tetragonal MgZrNi<sub>2</sub>Sb<sub>2</sub> (space group I-42d, No. 122), T/K = 300 / DFT (r2SCAN) / lattice thermal conductivity: 8.3 W/(m K) / isotopically pure lattice thermal conductivity: 8.5 W/(m K) / lattice thermal conductivity in 100 nm grains: 5.1 W/(m K) / lattice thermal diffusivity: 4.0 mm²/s / isochoric heat capacity: 2.07 MJ/(m³ K) / heat capacity weighted anharmonic linewidth percent of frequency: 0.67
Ca6VN5 (space group P63/mcm) / DFT (r2SCAN) / mean phonon frequency (Ca): 208 cm-1 / mean phonon frequency (V): 320 cm-1 / mean phonon frequency (N): 397 cm-1
double perovskite Ba<sub>2</sub>ScTaO<sub>6</sub> (space group Fm-3m, No. 225), T/K = 300 / DFT (r2SCAN) / lattice thermal conductivity: 7.5 W/(m K) / isotopically pure lattice thermal conductivity: 7.6 W/(m K) / lattice thermal conductivity in 100 nm grains: 5.3 W/(m K) / lattice thermal diffusivity: 3.1 mm²/s / isochoric heat capacity: 2.43 MJ/(m³ K) / heat capacity weighted anharmonic linewidth percent of frequency: 1.8
monoclinic Y<sub>2</sub>Ag<sub>2</sub>SeS<sub>3</sub> (space group Cm, No. 8) / DFT (r2SCAN) / refractive indices for light polarised (at θ = 3° from z and φ = 0° from x): 2.597 / refractive indices for light polarised (along b): 2.706 / refractive indices for light polarised (at θ = 87° from z and φ = 180° from x): 2.731
Ba4Sn3O10 (space group I4/mmm), at 300 K / DFT (r2SCAN) / lattice thermal conductivity: 5.3 W/(m K) / isotopically pure lattice thermal conductivity: 5.4 W/(m K) / lattice thermal conductivity in 100 nm grains: 3.8 W/(m K) / lattice thermal diffusivity: 2.3 mm²/s / isochoric heat capacity: 2.30 MJ/(m³ K) / heat capacity weighted anharmonic linewidth percent of frequency: 2.2
orthorhombic lithium iron nitride (space group Ibam, No. 72) / DFT (r2SCAN) / formation energy: -0.56 eV/atom
hexagonal CrVS<sub>4</sub> (space group P-6m2, No. 187), T/K = 300 / r2SCAN+rVV10 / lattice thermal conductivity: 48 W/(m K) / isotopically pure lattice thermal conductivity: 49 W/(m K) / lattice thermal conductivity in 100 nm grains: 23 W/(m K) / lattice thermal diffusivity: 24 mm²/s / isochoric heat capacity: 2.03 MJ/(m³ K) / heat capacity weighted anharmonic linewidth percent of frequency: 0.42
orthorhombic MnCoGe (space group Pnma, No. 62), T/K = 600 / DFT (r2SCAN) (remark: metallic, and in good metals electrons carry most of the heat; by PBEsol, their part is 22 W/(m K) at 300 K; the lattice part leaves out scattering by electrons, so may be too high) / lattice thermal conductivity: 2.9 W/(m K) / isotopically pure lattice thermal conductivity: 2.9 W/(m K) / lattice thermal conductivity in 100 nm grains: 2.4 W/(m K) / lattice thermal diffusivity: 0.93 mm²/s / isochoric heat capacity: 3.12 MJ/(m³ K) / heat capacity weighted anharmonic linewidth percent of frequency: 2.6